| formula | case | theory | remark | Ga 1s BE shift (initial state only) vs. mean Ga BE of the defect-free film [eV] | Ga 1s BE shift (initial state only, same atom, defective minus pristine) [eV] |
|---|---|---|---|---|---|
| amorphous Ga-Zn oxide (Ga:Zn = 5:1) | Ga atom (bonded to 5 O; 3.80 Å from the defect) at interstitial H (charge -1; as H on metal; nearest metals Ga at 1.7 Å, Ga at 1.9 Å, Ga at 2.7 Å, Ga at 3.3 Å and Ga at 3.4 Å) | r2SCAN | not checked against measurements; a learned potential made the glass; usually not the lowest form at this charge; without the cell's charged background, about 0.2 eV higher per unit of positive charge; with the core hole its sign may differ | -0.09 | 0.02 |
| amorphous phase of In-Ga-Zn-O with 1:4:1 cation stoichiometry | Ga atom (bonded to 4 O; 3.03 Å from the defect) at an O vacancy holding one H (charge +1; as H on metal; the missing O was bonded to 1 In and 2 Ga; nearest metals Ga at 2.0 Å, In at 2.1 Å, Ga at 2.2 Å, Ga at 3.1 Å and In at 3.6 Å) | r2SCAN | not checked against measurements; a learned potential made the glass; without the cell's charged background, about 0.2 eV higher per unit of positive charge; with the core hole its sign may differ | -0.16 | -0.12 |
| amorphous Ga2O3 | Ga atom (bonded to 4 O; 2.66 Å from the defect) at interstitial H (charge -1; as a hydroxyl; nearest metals Ga at 2.4 Å, Ga at 2.5 Å, Ga at 2.7 Å, Ga at 2.7 Å and Ga at 2.8 Å) | r2SCAN | not checked against measurements; a learned potential made the glass; metals trap two of the electrons; without the cell's charged background, about 0.2 eV higher per unit of positive charge; with the core hole its sign may differ | 0.25 | 0.14 |
| amorphous Ga-Zn oxide (Ga:Zn = 2:1) | Ga atom (bonded to 4 O; 3.40 Å from the defect) at interstitial H (charge -1; as H on metal; nearest metals Ga at 1.6 Å, Zn at 1.8 Å, Zn at 3.0 Å, Ga at 3.4 Å and Ga at 3.4 Å) | r2SCAN | not checked against measurements; a learned potential made the glass; usually not the lowest form at this charge; without the cell's charged background, about 0.2 eV higher per unit of positive charge; with the core hole its sign may differ | -0.44 | -0.18 |